Simulation summary

Compound  System  Method  Remark  Lattice constant a (taken from the isolated layer and kept fixed) [Å]  Change in electrostatic potential difference across the slab (vacuum above minus vacuum below) [mV]  2D ferroelectric polarization (half the magnitude of the out-of-plane dipole change per area on switching) [pC/m]  2D stiffness coefficient C11 of a single layer [N/m]  2D stiffness coefficient C12 of a single layer [N/m]
an antiparallel bilayer of CdI2-type ZnI2 sliding from AbC AcB to AbC BaC stacking  sites lettered from the bottom, anions in capitals  optB86b-vdW  not checked against measurements  4.030  -16.1  0.071  35.9  14.3